Computed values

MACE-MPA-0 (machine-learned potential) predicts that cubic Ti₆SnPb (space group Pm3̄, no. 200) (1 + 1 superlattice) has an incompressibility of 110 GPa. PET-OMat-S (machine-learned potential) predicts that orthorhombic TiNbMoCu (space group Pmmm, no. 47) (1 + 1 superlattice) has an incompressibility of 160 GPa. GGA-PBEsol predicts that tetragonal Co₃Pt (space group I4/mmm, no. 139) has an incompressibility of 242 GPa. r²SCAN gives NiPtAl4 (space group Pmmn) (2 + 2 superlattice) an incompressibility of 132 GPa. MACE-MPA-0 (machine-learned potential) predicts that orthorhombic VMoB₃ (space group Amm2, no. 38) (1 + 1 superlattice) has an incompressibility of 345 GPa.